Task: estimate the PBEsol on r2SCAN geometries result for an extra Y atom in amorphous Ir45Ta55 (relaxed from the largest voids, mean over sites) (remark: the same calculation in r2SCAN missed its lab check; a learned potential made the glass; single hops understate the barrier to diffusion).
Answer: lowest single-hop migration barrier 3.04 eV

Task: estimate the PBEsol on r2SCAN geometries result for amorphous TaC with one added K atom (geometry-optimized from the largest cavities, site average) (remark: the same calculation in r2SCAN missed its lab check; a learned potential made the glass; the glass settled further at some sites; other atoms move most in some hops; single hops understate the barrier to diffusion).
Answer: lowest single-hop migration barrier 2.40 eV

Q: What does RPBE on r2SCAN geometries give for an extra Li atom in amorphous Cu50Ta50 (relaxed from the largest voids, mean over sites) (remark: the same calculation in r2SCAN missed its lab check; a learned potential made the glass; single hops understate the barrier to diffusion)?
A: The lowest single-hop migration barrier is 0.83 eV.

Task: estimate the r²SCAN result for an extra Y atom in amorphous Ni60Nb40 (relaxed from the largest voids, mean over sites) (remark: this method missed its lab check; a learned potential made the glass; single hops understate the barrier to diffusion).
Answer: lowest single-hop migration barrier 1.78 eV

Task: estimate the RPBE on r2SCAN geometries result for amorphous Mo2C with one added Ag atom (geometry-optimized from the largest cavities, site average) (remark: the same calculation in r2SCAN missed its lab check; a learned potential made the glass; other atoms move most in some hops; single hops understate the barrier to diffusion).
Answer: lowest single-hop migration barrier 2.07 eV and solution energy at the easiest hop's saddle against bulk Ag 4.64 eV

Q: What does PBEsol on r2SCAN geometries give for amorphous Ta4N5 with one added Ga atom (geometry-optimized from the largest cavities, site average) (remark: the same calculation in r2SCAN missed its lab check; a learned potential made the glass; some hops end in hardly any well; other atoms move most in some hops; some hops don't start from their lowest state; single hops understate the barrier to diffusion)?
A: The lowest single-hop migration barrier is 1.08 eV.

Task: estimate the r²SCAN result for amorphous Ti47N33O20 with one added Bi atom (geometry-optimized from the largest cavities, site average) (remark: this method missed its lab check; a learned potential made the glass; other atoms move most in some hops; single hops understate the barrier to diffusion).
Answer: lowest single-hop migration barrier 2.54 eV and solution energy at the easiest hop's saddle against bulk Bi 4.49 eV

Q: What does PBEsol on r2SCAN geometries give for amorphous Hf41Si11N48 with one added Be atom (geometry-optimized from the largest cavities, site average) (remark: the same calculation in r2SCAN missed its lab check; a learned potential made the glass; single hops understate the barrier to diffusion)?
A: The lowest single-hop migration barrier is 0.66 eV and the solution energy at the easiest hop's saddle against bulk Be is 0.87 eV.

Q: What does r²SCAN give for amorphous TaC with one added Be atom (geometry-optimized from the largest cavities, site average) (remark: this method missed its lab check; a learned potential made the glass; the glass settled further at some sites; single hops understate the barrier to diffusion)?
A: The lowest single-hop migration barrier is 0.90 eV and the solution energy at the easiest hop's saddle against bulk Be is 0.41 eV.

Q: What does r²SCAN give for amorphous Pd80Si20 with one added Pt atom (geometry-optimized from the largest cavities, site average) (remark: this method missed its lab check; a learned potential made the glass; some hops end in hardly any well; single hops understate the barrier to diffusion)?
A: The lowest single-hop migration barrier is 0.88 eV.

Task: estimate the RPBE on r2SCAN geometries result for an extra Au atom in amorphous Ru50Ti50 (relaxed from the largest voids, mean over sites) (remark: the same calculation in r2SCAN missed its lab check; a learned potential made the glass; other atoms move most in some hops; single hops understate the barrier to diffusion).
Answer: lowest single-hop migration barrier 1.09 eV

Q: What does RPBE on r2SCAN geometries give for amorphous Ru50Ta50 with one added Bi atom (geometry-optimized from the largest cavities, site average) (remark: the same calculation in r2SCAN missed its lab check; a learned potential made the glass; some hops don't start from their lowest state; single hops understate the barrier to diffusion)?
A: The lowest single-hop migration barrier is 0.96 eV.

Q: What does RPBE on r2SCAN geometries give for amorphous W64B20N16 with one added Mg atom (geometry-optimized from the largest cavities, site average) (remark: the same calculation in r2SCAN missed its lab check; a learned potential made the glass; a lower path may be missing; the glass settled further at some sites; single hops understate the barrier to diffusion)?
A: The lowest single-hop migration barrier is 2.14 eV and the solution energy at the easiest hop's saddle against bulk Mg is 3.00 eV.

Q: What does r²SCAN give for amorphous ZrB2 with one added Ta atom (geometry-optimized from the largest cavities, site average) (remark: this method missed its lab check; a learned potential made the glass; other atoms move most in some hops; single hops understate the barrier to diffusion)?
A: The lowest single-hop migration barrier is 2.63 eV and the solution energy at the easiest hop's saddle against bulk Ta is 3.05 eV.

Task: estimate the r²SCAN result for amorphous W36Si14N50 with one added Mg atom (geometry-optimized from the largest cavities, site average) (remark: this method missed its lab check; a learned potential made the glass; other atoms move most in some hops; some hops don't start from their lowest state; single hops understate the barrier to diffusion).
Answer: lowest single-hop migration barrier 1.28 eV and solution energy at the easiest hop's saddle against bulk Mg -0.38 eV

Q: What does r²SCAN give for amorphous Mo2C with one added Bi atom (geometry-optimized from the largest cavities, site average) (remark: this method missed its lab check; a learned potential made the glass; other atoms move most in some hops; single hops understate the barrier to diffusion)?
A: The lowest single-hop migration barrier is 2.23 eV and the solution energy at the easiest hop's saddle against bulk Bi is 5.64 eV.

Task: estimate the r²SCAN result for an extra Re atom in amorphous Ta40W35Si25 (relaxed from the largest voids, mean over sites) (remark: this method missed its lab check; a learned potential made the glass; some hops end in hardly any well; other atoms move most in some hops; the glass settled further at some sites; single hops understate the barrier to diffusion).
Answer: lowest single-hop migration barrier 1.30 eV and solution energy at the easiest hop's saddle against bulk Re 2.06 eV

Q: What does r²SCAN give for amorphous WSi2 with one added Au atom (geometry-optimized from the largest cavities, site average) (remark: this method missed its lab check; a learned potential made the glass; other atoms move most in some hops; single hops understate the barrier to diffusion)?
A: The lowest single-hop migration barrier is 1.23 eV and the solution energy at the easiest hop's saddle against bulk Au is 1.76 eV.

Q: What does RPBE on r2SCAN geometries give for amorphous Ru72B28 with one added Mg atom (geometry-optimized from the largest cavities, site average) (remark: the same calculation in r2SCAN missed its lab check; a learned potential made the glass; other atoms move most in some hops; single hops understate the barrier to diffusion)?
A: The lowest single-hop migration barrier is 1.94 eV.

Q: What does PBEsol on r2SCAN geometries give for amorphous NbN with one added Pt atom (geometry-optimized from the largest cavities, site average) (remark: the same calculation in r2SCAN missed its lab check; a learned potential made the glass; other atoms move most in some hops; the glass settled further at some sites; some hops don't start from their lowest state; single hops understate the barrier to diffusion)?
A: The lowest single-hop migration barrier is 1.75 eV and the solution energy at the easiest hop's saddle against bulk Pt is 2.32 eV.

Task: estimate the PBEsol on r2SCAN geometries result for amorphous W4N with one added B atom (geometry-optimized from the largest cavities, site average) (remark: the same calculation in r2SCAN missed its lab check; a learned potential made the glass; single hops understate the barrier to diffusion).
Answer: lowest single-hop migration barrier 0.95 eV and solution energy at the easiest hop's saddle against bulk B 0.84 eV

Q: What does RPBE on r2SCAN geometries give for amorphous Cu50Zr50 with one added Na atom (geometry-optimized from the largest cavities, site average) (remark: the same calculation in r2SCAN missed its lab check; a learned potential made the glass; single hops understate the barrier to diffusion)?
A: The lowest single-hop migration barrier is 1.00 eV.

Task: estimate the r²SCAN result for an extra Nb atom in amorphous TiB2 (relaxed from the largest voids, mean over sites) (remark: this method missed its lab check; a learned potential made the glass; the glass settled further at some sites; single hops understate the barrier to diffusion).
Answer: lowest single-hop migration barrier 2.75 eV

Q: What does r²SCAN give for an extra V atom in amorphous TiB2 (relaxed from the largest voids, mean over sites) (remark: this method missed its lab check; a learned potential made the glass; the glass settled further at some sites; other atoms move most in some hops; some hops don't start from their lowest state; single hops understate the barrier to diffusion)?
A: The lowest single-hop migration barrier is 2.21 eV and the solution energy at the easiest hop's saddle against bulk V is 1.08 eV.